Computed values

adsorbate-free Co(0001), reaction MoOCl4 → MoOCl3* + Cl* (dissociative adsorption), cell cross-section 0.84 nm² parallel to the surface by r2SCAN+rVV10 -> d(Mo–Cl) at the TS (bond cleaved) 3.18 Å, lower limit of the transition-state imaginary frequency 94 cm^-1